Calculated properties

compound & space group & case & theory & remark & principal ¹⁴N hyperfine value (smallest in size) [MHz] & principal ¹⁴N hyperfine value (middle in size) [MHz] & principal ¹⁴N hyperfine value (largest in size) [MHz] & core-polarization part of the isotropic ¹⁴N hyperfine coupling [MHz] \\
\hline
wurtzite GaN & P63mc & Be on Ga's site next to Ca on Ga's site, charge -1, spin 1/2, about C1 symmetry, nucleus: N with 1 Be at 1.80 Å, 2 Ga at 1.96 to 1.98 Å and 1 Ca at 2.25 Å, with the most spin & HSE06 & - & -5.78 & -6.25 & 104 & -37.4 \\
wurtzite AlN & P63mc & Ga_Al-C_N associate, charge 0, spin 1/2, about C1 symmetry, nucleus: N with 4 Al at 1.89 to 1.91 Å, 3.11 Å from the atom with the most spin & HSE06 & - & 2.74 & 2.76 & 11.0 & -2.59 \\
h-BN & P63/mmc & N_B defect, at the measured lattice, charge -1, spin 1/2, about Cs symmetry, nucleus: N with 2 B at 1.38 Å, 2.19 Å from the atom with the most spin & HSE06 & a lower, rearranged state exists & 40.7 & 41.2 & 68.4 & -8.14 \\
β-Si3N4 & - & Bi_Si defect, charge -2, spin 1/2, about Cs symmetry, nucleus: N with 2 Si at 1.66 to 1.67 Å and 1 Bi at 2.39 Å, 2.39 Å from the atom with the most spin, mean of 2 alike & HSE06 & - & 22.8 & 22.9 & 35.7 & -3.79 \\